r²SCAN+rVV10 run on C4H6CdClN2O4P in P-1 finished: average on-site force constant of Cd = 114 N/m, average on-site force constant of C = 792 N/m, average on-site force constant of P = 977 N/m, average on-site force constant of O = 420 N/m, average on-site force constant of N = 627 N/m, average on-site force constant of H = 232 N/m
r²SCAN+rVV10 run on Cu2Al2Te3Se in No. 5 finished: average on-site force constant of Cu = 66 N/m, average on-site force constant of Al = 144 N/m, average on-site force constant of Te = 139 N/m, average on-site force constant of Se = 138 N/m
DFT-r2SCAN run on YBS3 in No. 14 finished: average on-site force constant of Y = 109 N/m, average on-site force constant of B = 295 N/m, average on-site force constant of S = 171 N/m
DFT-r2SCAN run on KNaLaNbO5 in No. 129 finished: average on-site force constant of K = 27 N/m, average on-site force constant of Na = 72 N/m, average on-site force constant of La = 193 N/m, average on-site force constant of Nb = 632 N/m, average on-site force constant of O = 185 N/m